{"compound": "LiCaN", "space_group": "Pnma", "system": "neutral Ca vacancy, 24-atom cell", "method": "rSCAN", "net spin moment of the cell [μB]": 2, "largest spin moment on one atom [μB]": 0.462}
{"compound": "AlF3", "space_group": "Cmcm, orthorhombic", "system": "Ge at the Al position (site 1 of 2), 1 in 6", "method": "DFT (PBEsol)", "net spin moment of the cell [μB]": 1, "largest spin moment on one atom [μB]": 0.329}
{"compound": "Pb2ZrTiO6", "space_group": "P4mm, tetragonal", "system": "In at the Pb position, 1 in 6", "method": "DFT (r2SCAN)", "net spin moment of the cell [μB]": 1}
{"compound": "Mg6ZnO7", "space_group": "R-3m, rhombohedral", "system": "N at the O position (site 2 of 4), 14.3% N", "method": "LDA (VWN)", "remark": "doubtful", "net spin moment of the cell [μB]": 0.431, "largest spin moment on one atom [μB]": 0.355}
{"compound": "Ga3AlN4", "space_group": "P3m1, trigonal", "system": "C at the N position (site 1 of 4), 1 in 16", "method": "DFT (LDA)", "remark": "doubtful", "net spin moment of the cell [μB]": 0.315, "largest spin moment on one atom [μB]": 0.094}
{"compound": "GeSiO4", "space_group": "Cmmm, orthorhombic", "system": "Bi at the Ge position, 1 in 4", "method": "SCAN", "remark": "doubtful", "net spin moment of the cell [μB]": 0.500, "largest spin moment on one atom [μB]": 0.145}
{"compound": "θ-Al2O3", "system": "Zr at the Al position (4-fold site), 1 in 12", "method": "DFT (PBEsol)", "net spin moment of the cell [μB]": 1, "largest spin moment on one atom [μB]": 0.257}
{"compound": "CaH4CdO4", "system": "neutral H vacancy (site 1 of 2) in a sheet, 20-atom cell", "method": "DFT (PBE)", "net spin moment of the cell [μB]": 1, "largest spin moment on one atom [μB]": 0.455}
{"compound": "Mg4CdSe5", "space_group": "Cm, monoclinic", "system": "neutral Mg vacancy (site 3 of 4), 30-atom cell", "method": "DFT (r2SCAN)", "net spin moment of the cell [μB]": 1.993, "largest spin moment on one atom [μB]": 0.279}
{"compound": "GeSi5N8", "space_group": "R-3m, rhombohedral", "system": "C at the N position (next to 4 Si), 1 in 16", "method": "r²SCAN+D3(BJ)", "remark": "doubtful", "net spin moment of the cell [μB]": 0.997}
{"compound": "ZnAl2O4 spinel", "space_group": "Fd-3m", "system": "neutral Al vacancy, 28-atom cell", "method": "DFT (PBE)", "net spin moment of the cell [μB]": 3.001, "largest spin moment on one atom [μB]": 0.372}
{"compound": "MgZnSe2", "space_group": "R3m", "system": "Bi substituting for Se (next to 3 Mg and 1 Zn), 1 in 14", "method": "DFT (LDA)", "net spin moment of the cell [μB]": 0.999, "largest spin moment on one atom [μB]": 0.299}
{"compound": "tausonite (SrTiO3)", "system": "In at the Ti position, 1 in 8", "method": "AM05", "remark": "doubtful", "net spin moment of the cell [μB]": 0.330, "largest spin moment on one atom [μB]": 0.027}
{"compound": "CoTiO3", "space_group": "R-3, rhombohedral", "system": "Hf at the Ti position, 1 in 8", "method": "DFT (r2SCAN)", "net spin moment of the cell [μB]": 24, "largest spin moment on one atom [μB]": 2.543}
{"compound": "cristobalite-type GeO2", "space_group": "P4_12_12, tetragonal", "system": "N at the O position, 1 in 16", "method": "DFT (PBE)", "net spin moment of the cell [μB]": 1, "largest spin moment on one atom [μB]": 0.971}
{"compound": "LaYAl2O6", "space_group": "Imm2, orthorhombic", "system": "Hg at the Al position, 1 in 8", "method": "DFT (r2SCAN)", "net spin moment of the cell [μB]": 1, "largest spin moment on one atom [μB]": 0.225}
{"compound": "BaCd2CTe", "space_group": "P3m1", "system": "Sb substituting for Te, 1 in 6", "method": "DFT (PBE)", "remark": "doubtful: the moment doesn't fit the electron count, so bands are partly filled on this k-mesh", "net spin moment of the cell [μB]": 0.555, "largest spin moment on one atom [μB]": 0.062}
{"compound": "AlN", "system": "neutral N vacancy in a sheet, 32-atom cell", "method": "PBE+D3(BJ)", "net spin moment of the cell [μB]": 1, "largest spin moment on one atom [μB]": 0.288}
{"compound": "MgFe2O4", "space_group": "I41/amd", "system": "neutral Mg-on-Fe antisite, 28-atom cell", "method": "LAK", "remark": "doubtful: the moment doesn't fit the electron count, so bands are partly filled on this k-mesh", "net spin moment of the cell [μB]": 5.848, "largest spin moment on one atom [μB]": 4.143}
{"compound": "Cd2SeTe", "space_group": "R3m, rhombohedral", "system": "Sb at the Se position, 1 in 7", "method": "DFT (PBEsol)", "remark": "doubtful: the moment doesn't fit the electron count, so bands are partly filled on this k-mesh", "net spin moment of the cell [μB]": 0.777, "largest spin moment on one atom [μB]": 0.117}
{"compound": "InGa3Te4", "space_group": "P3m1, trigonal", "system": "Cl at the Te position (site 4 of 4), under +2% of biaxial strain in the (0001) plane, 6.25% Cl", "method": "r²SCAN+D3(BJ)", "remark": "doubtful", "net spin moment of the cell [μB]": 0.111, "largest spin moment on one atom [μB]": 0.011}
{"compound": "CdMg2O3", "space_group": "I-4m2, tetragonal", "system": "Cu at the Mg position, 25% Cu", "method": "PBE+U", "net spin moment of the cell [μB]": 1, "largest spin moment on one atom [μB]": 0.764}
{"compound": "Cd2ZrO4", "space_group": "Fd-3m", "system": "neutral Zr vacancy, 28-atom cell", "method": "SCAN", "net spin moment of the cell [μB]": 4, "largest spin moment on one atom [μB]": 0.710}
{"compound": "Bi2Sb2SeTe2S3", "system": "Si at the Sb position (3-fold site) in a sheet, 25% Si", "method": "PBEsol+D3", "net spin moment of the cell [μB]": 1, "largest spin moment on one atom [μB]": 0.246}